DFT results

With r²SCAN+rVV10, we obtain for Mo₃Ag₂Te₆ (space group P-31m, #162) a net magnetization of 0.00 Bohr magnetons per atom.

With DFT-HSE06, we obtain for BeZn₃S₄ (space group P-43m, #215) a theoretical smallest direct band-gap energy Eg,dir of 4.02 eV.

With DFT-r2SCAN, we obtain for Sr2Bi2ZnTi3O12 (space group P42cm) a formation energy of -2.68 eV/atom.

With DFT-PBEsol, we obtain for Ti₄Li₂C₅ (space group P-3m1, #164) a cell volume per atom of 9.8 A^3/atom.

With r²SCAN+rVV10, we obtain for CdTe₂ (space group Cc, #9) a formation energy of -0.27 eV/atom.

With Boltzmann equation in PET-OMat, on a structure that the potential relaxed and DFT didn't, we obtain for V₂SnGa₂O₈ (space group C2/m, #12) (temperature: 300) an average lattice thermal conductivity at room temperature from the Boltzmann transport equation with a machine-learned potential of 16.04 W/(m·K), a lattice contribution to the thermal conductivity at room temperature, maximum over all directions (Boltzmann transport, machine-learnt potential) of 27.37 W/(m·K), a smallest eigenvalue of κ_lat (ML potential, phonon BTE, T = 300 K) of 9.05 W/(m·K), a ratio of maximum to minimum directional lattice thermal conductivity at room temperature from the Boltzmann transport equation with a machine learning interatomic potential of 3.02, a directionally averaged lattice thermal conductivity κL of the isotopically pure crystal at room temperature from the phonon BTE with an ML potential of 16.30 W/(m·K) and a MLIP-BTE average phonon linewidth normalized by frequency at room temperature of 1.17 %.

Calculations on a (001)-oriented Ir₂Sc₂Sr₃O₁₂ surface (space group P4₂/n, #86) with DFT-r2SCAN yield an E_surf of 1.23 J/m^2.

Calculations on As₂TeS₂ (space group Pnn2, #34) with r²SCAN+rVV10 yield a cell volume per atom of 26.2 A^3/atom.

Calculations on Ti₃Cu₃O₈ (space group C2/m, #12) with r²SCAN+U yield a theoretical band gap of 1.15 eV.

With DFT-r2SCAN, we obtain for a (01-18)-oriented Ta₂Hf₂CN₃ surface (space group R-3m, #166) an E_surf of 1.57 J/m^2.

With DFT-HSE06, we obtain for SnPt₂O₆ (space group C2/m, #12) (temperature: 300) a lattice contribution to the thermal conductivity at room temperature, maximum over all directions (Boltzmann transport, HSE06) of 113.25 W/(m·K), an isotopically pure mean κL at room temperature (HSE06, BTE) of 61.45 W/(m·K), a 4ph share of the total scattering rate of heat-carrying phonons at room temperature (HSE06 phonon BTE) of 6.2 %, a phonon mean free path at 50% cumulative lattice thermal conductivity at room temperature (BTE, HSE06) of 127.0 nm, a lattice thermal conductivity along the a axis at room temperature from the Boltzmann transport equation with HSE06 of 39.20 W/(m·K) and a lattice contribution to the thermal conductivity along b at room temperature (Boltzmann transport, HSE06 hybrid functional) of 113.25 W/(m·K).

Calculations on LaGe₅ (space group Immm, #71) with DFT-PBEsol yield a net magnetization of 0.00 Bohr magnetons per atom.

Calculations on FeYB₄ (space group Pbam, #55) with DFT-r2SCAN yield a bulk elastic modulus of 195 GPa.

With DFT-r2SCAN, we obtain for a (0001)-oriented ScYLi₂Se₂S₂ surface (space group R-3m, #166) (remark: may be polar) an E_surf of 1.11 J/m^2.

Calculations on SnCdCs₂Te₄ (space group Fddd, #70) with r²SCAN+rVV10 yield a modulus of elasticity in shear of 6 GPa and a Young's modulus of 15 GPa.

Calculations on orthorhombic Sb2Se3 (space group Pnma) with r²SCAN+rVV10 yield a net magnetization of 0.00 Bohr magnetons per atom.